Calculated properties

## reaction Ru(C6H6)(tmm)* → Ru(cyclo[CCHCHCHCHCH])(tmm)* + H* on Ru(0001) precovered with 3.1 tmm per nm², 1.59 nm² cell, tmm: trimethylenemethane
RPBE//rev-vdW-DF2 results
remark: the barrier may be too high, as the path starts above the reactants' lowest state; the reactant is unbound in this method, so this means little
activation barrier relative to the adsorbed reactant: 3.53 eV

## second intermediate of Si-Si bond cleavage by HF2⁻ in water, computed on the SiF3-SiH2F cluster model of silicon, 3 further explicit waters, etchant at 1 mol/L, associative path; at this point: adduct
ωB97M-V/SMD//B3LYP-D4 results
WBI(Si–Si_leaving): 0.86
intrinsic atomic orbital (IAO) charge on the Si center: 1.68 e
charge of the departing Si atom in the intrinsic atomic orbital basis: 0.77 e

## zincblende zinc monosulfide [F-43m], phosphorus in an interstitial position
DD-RSH-CAM results
shortest P–S bond length, q = +3: 2.12 Å
shortest P–S bond length, q = +1: 2.14 Å
shortest P–S bond length, q = 0: 2.03 Å
shortest P–S bond length, q = -1: 2.08 Å

## bare Pd(111), adsorbed atomic H, coverage 0.95 per nm²
r2SCAN on r2SCAN+rVV10 geometries results
adsorbate-modified work function: 5.30 eV

## the aqueous oxidation of the Si-As bond of SiF3-AsH2 (a cluster model of arsenic-doped silicon) by HO2⁻, 3 further explicit waters, etchant at 1 mol/L, multistep oxidation
ωB97M-V/SMD//B3LYP-D4 results
remark: this method missed its lab check
activation free energy at 25 °C (largest rise from the reactants or any earlier minimum): 47.4 kJ mol⁻¹
log10 of the per-bond transition state theory rate in s⁻¹ at 25 °C in 1 M etchant: 4.5

## hydroxylated (101) face of α-cristobalite SiO2 with 4.9 OH nm⁻² present as single silanols, band of the bend of OH bonded to Ga (2 modes per cell) at the reacting site before the step Ga-O-H* + HfCl4 → Ga-O-HfCl3* + HCl (earlier: GaMe3 binds at O-H and loses Me as CH4, then H2O replaces the grafted group's Me with OH, releasing CH4 (twice)), 1.6 nm² cell
DFT-PBEsol results
remark: such values missed their lab check in r2SCAN+rVV10; another conformer than in r2SCAN+rVV10
intensity-weighted average harmonic wavenumber: 884 1/cm

## a-InGaO (In:Ga = 1:5), Ga atom (bonded to 4 O; 3.60 Å from the defect) at an O vacancy holding one H (charge -1; as H on metal; the missing O was bonded to 1 In and 2 Ga; nearest metals Ga at 1.8 Å, In at 2.1 Å, Ga at 2.1 Å, Ga at 3.4 Å and Ga at 3.6 Å)
DFT-r2SCAN results
remark: such values missed their lab check; a learned potential made the glass; metals trap two of the electrons, and in HSE06 such forms are almost never as stable as charge +1
⁷¹Ga quadrupole coupling C_Q (eQV_zz/h): 22.9 MHz
electric-field-gradient (EFG) asymmetry η: 0.77

## C-on-O substitutional defect near the amorphous HfO2/amorphous InGaZnO4 heterointerface, 1.0 Å into the amorphous InGaZnO4 from interface 2
DFT-HSE06 results
remark: one site in one model; one charge is only metastable; includes a wider rearrangement of the stack; this method missed its lab check
(+4/+3) charge transition level above the a-InGaZnO4 VBM: 4.43 eV

## the reaction Rh(hfac)(CO)2* → Rh(CF3C(O)CC(CF3)O)(CO)2* + H* on Rh(111) precovered with 10.2 Si per nm², 1.57 nm² cell, hfac: hexafluoroacetylacetonate
rev-vdW-DF2 results
remark: this method missed its lab check on clean surfaces' barriers; the surface itself rearranges; the barrier may be too high, as the path starts above the reactants' lowest state
activation barrier relative to the adsorbed reactant: 0.71 eV

## indium interstitial in amorphous Zn2SiO4, Fermi level at mid-gap
DFT-r2SCAN results
remark: not checked against measurements; a learned potential made the glass
energetically favored charge state: 3 e

## thermal (non-plasma) ALD of MoSi2 on Si-terminated h-MoSi2(10-11) using MoBr4, SiCl4 and H2 in sequence, doses: 10 Pa for 2 s then 100 Pa for 10 s then 100 Pa for 10 s, with 5 s purges
a mean-field microkinetic model on rev-vdW-DF2 (worse than guessing on published processes) results
remark: this model missed its lab check; growth from the precursor alone may be false; some by-products' volatility is assumed; saturation is unsure, as dense layers rebuild the surface; self-limited growth, off the film's composition, with solid MoBr2 favoured
net Mo deposition per ALD cycle at 200 °C: 0.17 atoms/nm²
net Si deposition per ALD cycle at 200 °C: 0.00 atoms/nm²

## HF-induced splitting of In(OH)2(H2O)-PH2 (InP model cluster) at its In–P bond under aqueous conditions, 1 further explicit water, etchant at 1 mol/L, an alternative to the lowest path found, a path on which the metal first binds the new group
PBE0-D3(BJ)/SMD//B3LYP-D4 results
remark: this method missed its lab check; the metal has fewer neighbors than in many solids, so may react far more easily than its film; the metal may hold too few waters; ωB97M-V's barriers on metals are below measured ones
activation free energy at 25 °C (largest rise from the reactants or any earlier minimum): 83.4 kJ mol⁻¹

## interfacial As dangling bond (two Ga and one As back-bond) in Al2O3 on As-terminated GaAs(001), 1.2 Å into the GaAs from interface 1, the upper As-terminated (001) face of GaAs against Al2O3, total charge 0, reaction: among the atoms of As• + HCl, a step that breaks Cl-H and forms As-H
DFT-r2SCAN results
remark: one path at one site in one model; not checked against measurements
energy of the initial state relative to the neutral passivated site alone and a free H atom: -1.28 eV
energy of the final state relative to the neutral passivated site alone and a free H atom: -3.05 eV

## β-Si3N4(0001) terminated with 6.0 NH2 and 6.0 NH groups per nm², reaction N-SiH2(NEt2)* + NH2 → N-SiH(NH2)(NEt2)* + H (ligand's substitution by a radical; following N-H* + SiH2(NEt2)2 → N-SiH2(NEt2)* + HNEt2; the grafted Si is bonded to one NH of the surface), 1.50 nm² cell
transition-state theory on r2SCAN+rVV10 results
remark: not checked against measurements; a barrierless path may exist; a higher saddle may lie on the way; a lower path may exist; an electron probably moves on adsorption; the surface has already gained unpaired spins
log10 of the rate constant in s⁻¹ from the adsorbed state at 100 °C: 5.6
log10 of the rate constant in s⁻¹ from the adsorbed state at 200 °C: 7.2
log10 of the rate constant in s⁻¹ from the adsorbed state at 300 °C: 8.3
log10 of the rate constant in s⁻¹ from the adsorbed state at 400 °C: 9.0

## aqueous cleavage of the Si-Si bond of SiF-Si at a corner of a ten-atom cage cut from silicon and capped with H, as on a (111) face (a cluster model of silicon) by acid hydrolysis with H3O⁺, 3 further explicit waters, etchant at 1 mol/L, associative path
ωB97M-V/SMD//B3LYP-D4 results
remark: this method missed its lab check; probably too high, as the hydronium must stay beside the bond
electronic energy of the first transition state (Si–O bond formation with hydrogen transfer) with respect to the isolated reactants: 51.7 kJ mol⁻¹
ΔE_elec of the first intermediate (adduct) vs. separated reactants: 44.4 kJ mol⁻¹
electronic energy of the post-cleavage intermediate Int2 (new ligand on the central atom) relative to the separated-reactant asymptote: 102.4 kJ mol⁻¹
ΔE(TS3) vs. separated reactants (2 H transfers): 105.3 kJ mol⁻¹
electronic energy of the post-reactive complex measured from the reactants at infinite separation: -87.0 kJ mol⁻¹

## reaction of H3O⁺(aq) with the SiO2 model cluster Si(OSiH3)F2-OSiH3 that hydrolyzes the Si–O bond, 2 further explicit waters, etchant at 1 mol/L, associative path
ωB97M-V/C-PCM//B3LYP-D4 results
remark: this method missed its lab check; the change with temperature is unreliable; a lower path may exist; probably too high, as the hydronium must stay beside the bond
log10 of the per-bond transition state theory rate in s⁻¹ at 80 °C in 1 M etchant: -2.1
log10 of the per-bond transition state theory rate in s⁻¹ at 160 °C in 1 M etchant: -1.0

## diffusion of the pair of substitutional Cu and a vacancy on Si sites along the coincidence interface of tetragonal WSi2(110) with Ti-terminated TiN(111), matched at 4:9 surface cells, rotated by 0.2°, TiN strained by 1.2% and 0.4%
DFT-PBEsol results
remark: the same calculation in r2SCAN missed its lab check; an idealized interface
E_m along [-111]: 1.77 eV
activation energy for in-plane migration normal to [-111]: 1.77 eV
migration barrier along the easiest direction, referenced to bulk: 1.12 eV
migration barrier in the easiest direction minus the bulk's, plus the segregation energy: 0.65 eV

## cubic diamond (carbon), beryllium at a substitutional site, charge +1, 3 unpaired electrons, no free-carrier scattering, 1e20 defects/cm³
HSE06 (partly with r2SCAN force constants) + T-matrix and Boltzmann transport results
remark: the same calculation in r2SCAN missed its lab check on dopants that give free carriers; leaves out scattering by the defect's spin or reorientation; from a small supercell, whose images affect the defect strongly
phonon heat conductivity at a temperature of 200 K: 2030 W/mK
phonon heat conductivity at a temperature of 400 K: 716 W/mK
phonon heat conductivity at a temperature of 600 K: 540 W/mK

## intermediate of the gas-phase silylation Cu(dmap)2 + SiHCl3 → Cu(SiCl3)(dmap) + Hdmap, doublet, whose only reacting bonds are the old Cu-O and the new H-O; Hdmap: 1-dimethylamino-2-propanol, dmap: 1-dimethylamino-2-propoxide
ωB97X-D3(BJ) results
hydrogen–oxygen distance for the bond that the reaction forms: 1.02 Å
Mayer bond order (MBO) of the H–O bond created during the reaction: 0.76

## non-crystalline In–Ga–Zn oxide with [In]:[Ga]:[Zn] = 3:2:1, H atom (neighbours Zn at 1.69 Å (which has 5 O), Ga at 1.77 Å (4 O); nearest O at 2.34 and 2.58 Å) at an O vacancy holding one H (charge -1; as H on metal; the missing O was bonded to 1 In, 2 Ga and 1 Zn; nearest metals Ga at 1.8 Å, In at 1.9 Å, Ga at 2.3 Å, Zn at 2.3 Å and Ga at 3.5 Å)
LAK on r2SCAN geometries results
remark: such values missed their lab check, which had only other elements; a learned potential made the glass; metals trap two of the electrons, and in HSE06 such forms are almost never as stable as charge +1
electric quadrupole coupling constant C_Q of the ²H nucleus: 0.066 MHz
electric-field-gradient (EFG) asymmetry η: 0.16

## N on Si's site near the interface of SiO2 on Si(001) (model 2), 3.1 Å into the Si from interface 1
DFT-HSE06 results
remark: one site in one model; this method missed its lab check
trap energy E_T − E_V for the +1/0 transition, referenced to the Si valence band: 0.18 eV
trap energy E_T − E_V for the 0/-1 transition, referenced to the Si valence band: 0.89 eV

## a-InZnO (In:Zn = 1:3), O atom (bonded to 1 In and 3 Zn; 3.91 Å from the defect) at an O vacancy holding two H (charge +2; as one H on metal and a hydroxyl; the missing O was bonded to 4 Zn; nearest metals Zn at 1.9 Å, Zn at 1.9 Å, Zn at 2.1 Å, Zn at 3.2 Å and Zn at 3.4 Å)
LAK on r2SCAN geometries results
remark: such values missed their lab check; a learned potential made the glass
¹⁷O quadrupole coupling constant (C_Q): 2.69 MHz

## TaC [Fm-3m], I trapped at a vacancy of C
r2SCAN+rVV10 on rescaled r2SCAN geometries results
remark: not checked against measurements; the small cell strains the interstitial, raising its energy; the small cell strains the trapped impurity, raising its energy
log₁₀ c_v for 50% I trapping at 100 °C (c_v in vacancies per host atom): -72.7
log₁₀ c_v for 50% I trapping at 400 °C (c_v in vacancies per host atom): -40.0
log₁₀ c_v for 50% I trapping at 800 °C (c_v in vacancies per host atom): -24.8

## InAlP2 [P-4m2], Mg on In's site
r2SCAN with HSE06 band edges results
remark: this method missed its lab check
max. stable charge state q: 0.00 e
lowest charge state that is stable: -1 e

## O dangling bond (backed by one Si) near the interface of SiO2 on the polar faces of 4H-SiC, 3.3 Å into the amorphous SiO2 from interface 1, the Si face, (0001), of 4H-SiC against SiO2, total charge +1, reaction: among the atoms of O-H + H on an anion, a step that breaks Si-C, O-H and O-H and forms C-H and O-H
DFT-HSE06 results
remark: one path at one site in one model; a more direct path may be much lower; an end point may not be fully relaxed; more than one step, with one saddle converged; this method missed its lab check
E_TS relative to neutral dangling bond + H2(g) + hole at 4H-SiC VBM: -3.04 eV

## adsorbed SiH3SiH2 on Si-terminated Mo3Si(110) carrying 17.7 pre-adsorbed F per nm², 1.35 nm² cell
r2SCAN+rVV10//rev-vdW-DF2 results
remark: the same calculation in rev-vdW-DF2 missed its lab check on clean surfaces; the surface itself rearranges; the layer rearranges into a higher form than its reference, and a lower one may exist; an adsorbed state may be short-lived
ΔE_f [SiH4(g)/H2(g) reference]: 1.63 eV

## amorphous In-Ga-Zn oxide (In:Ga:Zn = 2:1:2), In atom (bonded to 6 O at 2.06 to 2.56 Å), defect-free, quenched sample 7
r2SCAN with semicore states results
remark: such values missed their lab check, which had only other elements; a learned potential made the glass
C_Q(¹¹⁵In): 252 MHz

## slab model of the monoclinic HfO2 (-111) surface (P21/c, free-standing, 6 cation layers), with 2 H2O taken up on each face, doped with 2 Gd for Hf and 1 O vacancy per 44 Å² cell, dopants in the second cation layer
r2SCAN on r2SCAN+rVV10 geometries results
remark: not checked against measurements
solution energy relative to bixbyite Gd2O3 and monoclinic HfO2: 0.555 eV per Gd

## Ni2Si [Pnma], Fe on Ni's site, the lowest of the inequivalent sites
PBEsol on r2SCAN geometries results
atomic magnetic moment of iron: 0.95 μB

## aluminium nitride (AlN), substitutional boron impurity at the aluminum site next to a nitrogen-site vacancy, charge +3, Cs symmetry, atom: the defect's B, with 3 N as neighbours
DFT-r2SCAN results
largest eigenvalue of the on-site force-constant matrix (all other atoms held fixed): 27.8 eV/Å²
middle eigenvalue of the on-site force-constant matrix with all other atoms held fixed: 26.2 eV/Å²
lowest eigenvalue of the single-atom Hessian (all other atoms frozen): 19.0 eV/Å²

## gallium monoarsenide (GaAs), antisite arsenic on the gallium sublattice next to a substitutional tellurium impurity at the arsenic site, in its lowest form at each charge
DFT-r2SCAN results
remark: one charge would lose its carrier to a band
donor level (+1/0) above E_v: 1.02 eV
∂(ε(+1/0) − E_VBM)/∂P: 15 meV/GPa
d(E_C − E_T)/dp, +1/0 level: 96 meV/GPa

## carborundum (SiC) [F-43m], in compression along [110], other stresses relaxed
DFT-r2SCAN results
remark: past the first instability in r2SCAN
lateral strain normal to both the load axis and [001] at 24% axial compression: 5.6 %